Lu₂Zn₁₇ (No. 166), +2.4% (0001) biaxial strain
functional: DFT (LDA)
density of states within about 0.4 eV of the Fermi level: 0.242 states/eV per atom

InVSe₄ (No. 31), +1.6% (001) biaxial strain
functional: PBE+D3(BJ)
remark: doubtful: the average over energy may be far from the value at the Fermi level itself, and can even change the other way
density of states within about 0.4 eV of the Fermi level: 0.591 states/eV per atom

In₂SeS, freestanding sheet
functional: DFT (LDA)
ionization potential: 6.36 eV

lead(II) selenide (No. 194)
functional: PBE0
calculated smallest direct gap: 2.328 eV
lab value: PbSe (rocksalt, Fm-3m): smallest direct gap 0.29 eV (300 K)